Q: What does r2SCAN meta-GGA give for the (01-15) surface of CuOsO3 in R-3c?
A: The surface energy γ is 1.06 J/m2.

Q: What does r2SCAN+U give for the rhombohedral LaCuO$_{3}$ (10-14) surface?
A: The surface energy γ is 1.19 J/m2.

Task: estimate the r2SCAN meta-GGA result for the Lu$_{3}$MgZrN$_{5}$ (101) surface in Cm.
Answer: surface energy γ 1.32 J/m2

Task: estimate the r2SCAN meta-GGA result for the Li$_{2}$In$_{3}$Bi$_{3}$ (11-20) surface in R3m.
Answer: surface energy γ 0.37 J/m2